Within r2SCAN+SOC, SrAl2 (Imma) (r2SCAN structure, axes a < c < b) is found to have an areal ballistic conductance for transport normal to the (001) plane of 0.119 ×10¹⁵ S/m², an areal ballistic conductance for transport normal to the (100) plane of 0.179 ×10¹⁵ S/m², an areal ballistic conductance for transport normal to the (010) plane of 0.0997 ×10¹⁵ S/m², an areal ballistic conductance for transport normal to the (110) plane of 0.165 ×10¹⁵ S/m², an areal ballistic conductance for transport normal to the (101) plane of 0.169 ×10¹⁵ S/m² and an areal ballistic conductance for transport normal to the (011) plane of 0.115 ×10¹⁵ S/m².
Within harmonic transition-state theory on rev-vdW-DF2, the reaction Ru(Me-amd)(CO)* → Ru(Me-amd)* + CO* on Ru(10-11) (Me-amd: N,N'-dimethylacetamidinate) (remark: this method missed its lab check on barriers) is found to have a log10 of the reverse rate coefficient in s⁻¹ per surface site at 300 °C, for unit coverages of the reacting species of 8.1.
Al,V-codoped polar orthorhombic HfO2 (Pca2₁) with 6.25% Al and 6.25% V on the cation sites (σ = 0, Hf28Al2V2O64 SQS (one configuration), monodomain, direction 1 = longest axis, direction 3 = +P defined from the fluorite structure) was studied in LDA (remark: not checked against measurements), where its d33,f with in-plane substrate clamping, along c equals -4.58 pm/V.
W diffusion by exchange with a vacancy in cubic RuTi (Pm-3m) (substitutional on the Ti site, paired with V_Ti) was studied in r2SCAN (remark: not checked against measurements; activation energies built on it missed their lab check), where its migration barrier in all three dimensions equals 3.84 eV and its energy of the highest solute–vacancy exchange transition state above the lowest-energy solute–vacancy pair equals 3.84 eV.
the gas-phase ion-pair formation e⁻ + GeF3(NH2) → GeF3⁻ + NH2⁺ + e⁻ was studied in r2SCAN-D4//ωB97X-D3(BJ) (remark: not checked against measurements), where its minimum energy thermochemically required for the reaction at 0 K equals 11.07 eV.
Within PBE0-D3(BJ)//ωB97X-D3(BJ), the electron-induced heterolytic cleavage MoBr4 → MoBr3⁺ + Br⁻ in the gas phase (remark: not checked against measurements) is found to have a minimum energy thermochemically required for the reaction at 0 K of 8.27 eV.
A surface O atom (bonded to Ga, and to Hf of the adsorbate; level with the adsorbate-free surface's top heavy atom) beside the adsorbed product of the step O-H* + Hf(NMe2)4 → O-Hf(NMe2)3* + HNMe2 on GaAs(110), with one OH on each top Ga and one H on each top As (coverage 0.74 per nm²) was studied in r2SCAN+rVV10 (remark: the surface is metastable, as it has a lower form; the product may have lower forms), where its O–Ga bond length equals 1.80 angstrom and its O–Hf(ads) bond length equals 1.95 angstrom.
gaseous Fe(C4H6)(CO)3⁺ (doublet, cation of: (butadiene)tricarbonyliron) was studied in r2SCAN-D4//ωB97X-D3(BJ), where its electronic energy of the quartet relative to the doublet equals 1.04 eV.
a shorted MIM capacitor with a wurtzite GaN(0001) dielectric and Ag(111) electrodes (8 cation planes thick, fcc Ag strained to fit the film, abrupt single-domain model, at the interface that the polarization points toward) was studied in r2SCAN+rVV10 (remark: not checked against measurements), where its areal density of Ga(film)–Ag(electrode) contacts equals 22.8 per nm², its shortest Ga(film)–Ag(electrode) distance equals 2.60 angstrom and its average contact length d_avg from gallium in the film to silver in the electrode equals 2.81 angstrom.
Within r2SCAN-D4//ωB97X-D3(BJ), the reaction MoOCl4(g) + Si2Cl6(g) → MoO(SiCl3)Cl3(g) + SiCl4(g) (remark: not checked against measurements) is found to have an activation enthalpy at 298 K relative to the separated reactants on the singlet surface of 185.1 kJ/mol.
Within HSE06-D3(BJ)//r2SCAN+rVV10, the etch step (*Si)GeHF2 → *SiH + GeF2(g) (GeF2 leaving) on Si(111) with one H on each top Si atom (periodic surface cell, 1.15 nm² in area) (remark: r2SCAN+rVV10 missed its lab check on barriers) is found to have an activation energy of 1.92 eV and an Ea,rev (from the adsorbed products) of 1.47 eV.
A Zn atom (bonded to 4 O; 3.85 Å from the defect) at an O vacancy holding two H (charge 0; as two H on metals; the missing O was bonded to 2 In, 1 Ga and 1 Zn; nearest metals In at 2.1 Å, Zn at 2.2 Å, Ga at 2.3 Å, In at 2.6 Å and Zn at 3.0 Å) in InGaZnO4 in the amorphous state was studied in LAK on r2SCAN geometries (remark: such values missed their lab check; a learned potential made the glass; the sign means little, as η is near 1), where its ⁶⁷Zn NQCC (C_Q) equals -22.3 MHz.
Within RPBE, a single Rh adatom at an A-type step on Rh(111) with 50% Ge in the edge row, at every other site (remark: the same calculation in r2SCAN+rVV10 missed its lab check on barriers; the adatom is metastable, as it's lower once it enters or rearranges the surface; the added element's arrangement is assumed) is found to have a hop barrier on the terrace at the top of the step of 0.140 eV, an Ed for hopping along the lower side of the step edge of 0.671 eV, an E_hop for descent over the step (from the upper edge) of 0.623 eV, an Ehrlich–Schwoebel barrier for hopping (step-descent saddle energy minus terrace saddle energy) of 0.215 eV, an interlayer diffusion barrier by the exchange (push-out) mechanism, from the upper step edge of 0.060 eV and an ES barrier for descent by exchange, E_saddle(step) − E_saddle(terrace) of -0.349 eV.
Within HSE06 on r2SCAN geometries, an O atom (bonded to 3 In and 1 Zn; 1.92 Å from the defect) at interstitial H (charge -1; as a hydroxyl; nearest metals Zn at 2.3 Å, Zn at 2.4 Å, In at 2.7 Å, In at 2.7 Å and In at 3.1 Å) in amorphous indium gallium zinc oxide with an atomic ratio of In:Ga:Zn = 5:1:6 (remark: such values missed their lab check; a learned potential made the glass; metals trap two of the electrons, and in HSE06 such forms are almost never as stable as charge +1; includes a lasting rearrangement of the glass; the sign means little, as η is near 1) is found to have a ¹⁷O C_Q of 2.54 MHz.
the gas-phase reaction HfF4(OMe2) → HfF4 + Me2O was studied in CCSD(T)//PBE0-D3(BJ) (remark: not checked against measurements), where its ΔH_diss(298 K) of the bond equals 91.1 kJ/mol.
Within r2SCAN, a free-standing (100) nanofilm (thickness 1.05 nm) of cubic AlIr (Pm-3m) (thickness 7 atomic layers, two Al-terminated surfaces, T = 300 K, I ∥ [010]) (remark: not checked against measurements; magnetic here, unlike the bulk, perhaps spuriously) is found to have a ballistic conductance normalised to width of 6.04 G₀/nm, a specific ballistic conductance Gb/A of 0.446 ×10¹⁵ S/m², a ballistic conductance per area normalized to the bulk value of 1.38, a relative conductivity σ/σ_bulk (constant-τ approximation, same τ for both) of 1.15 and a majority-spin fraction of the ballistic conductance of 75 %.
Within optB88-vdW//rev-vdW-DF2, the reaction IrCp(CO)2(g) + 5 (CH3)2NNH2(g) → Ir(s) + 5 CH3NCH2(g) + 5 HCN(g) + 2 CO(g) + 15/2 H2(g) (remark: this method missed its lab check, putting depositions too far uphill) is found to have an electronic energy of reaction of 8.98 eV, a ΔG at 200 °C with each gas at 1 bar of -2.78 eV, a ΔG at 300 °C with each gas at 1 bar of -4.74 eV and a ΔG at 400 °C with each gas at 1 bar of -6.72 eV.
Within HSE06, a W_i center in monoclinic HfO2 (P21/c) (charge -3, spin 1/2, about C1 symmetry, nucleus: W with 4 O at 2.09 to 2.23 Å and 6 Hf at 2.57 to 2.75 Å, part of the defect and with the most spin) (remark: transition-metal guests' couplings missed their lab check; this charge is never the stable one; much of the isotropic part may be the PAW potential's error; the PAW potential made test molecules' isotropic parts too large; the orbital term is left out, and may be large; the isotropic part lacks core polarization; in a test radical the isotropic part was over 25% off the all-electron value) is found to have an isotropic hyperfine parameter a for ¹⁸³W of 365 MHz.
Within r2SCAN+rVV10//rev-vdW-DF2, the reaction H2O* + O* → 2 OH* on Si-terminated MnP-type RhSi(011) (axes b < a < c) (remark: not checked against measurements) is found to have a reaction energy with each species adsorbed separately of -2.11 eV.
Within RPBE//rev-vdW-DF2, the reaction SiHI2* → SiI2* + H* on Si-terminated TiSi(210) (axes b < c < a) (remark: not checked against measurements; a bond is so stretched that an adsorbate may be little more than its pieces) is found to have a reaction energy with each species adsorbed separately of 0.21 eV.
Within PBEsol, interstitial O at the Σ7 (321)[-111] symmetric tilt grain boundary in CsCl-type RuAl (solute concentration at the boundary of 1 atom/1.00 nm²) (remark: not checked against measurements) is found to have a Rice-Wang ΔW_sep per solute, most favorable free-surface site on either side of the fracture (< 0 embrittling) of -1.46 eV.
a Ge dangling bond (backed by two O and one Ge) near the interface of GeO2 on Ge(001) (model 2) (1.2 Å into the amorphous GeO2 from interface 1) was studied in HSE06 (remark: one site in one model), where its net spin polarization N↑ − N↓ in charge state -1 equals 0.00 μ_B, its Ge–O bond length, the shortest bond of the Ge atom, in charge state -1 equals 1.83 angstrom and its IAO partial charge on Ge (charge state -1) equals 0.65 e.
Within r2SCAN+rVV10, vacancy-compensated Ca-doped Hf0.5Zr0.5O2 in the antipolar Pbca structure, 3.12% Ca on cation sites, 1.56% V_O on O sites (coherent with the (111) plane of the polar phase at -3% biaxial strain, in its own most stable orientation, one SQS supercell (Zr16Hf15CaO63)) is found to have an ECN of Ca of 5.8, an average first-shell bond length of Ca of 2.273 angstrom, an ECN of Hf of 6.7, an average first-shell bond length of Hf of 2.107 angstrom, an ECN of Zr of 6.7 and an average first-shell bond length of Zr of 2.127 angstrom.
Within RPBE on rescaled r2SCAN geometries, Br at a vacancy trap on the Ti sublattice of orthorhombic Si2Ti (Fddd) (remark: not checked against measurements) is found to have a log₁₀(N_vac/N_host) for a trapped Br fraction of 0.5 at T = 100 °C of -35.5, a log₁₀(N_vac/N_host) for a trapped Br fraction of 0.5 at T = 400 °C of -20.0 and a log₁₀(N_vac/N_host) for a trapped Br fraction of 0.5 at T = 800 °C of -12.9.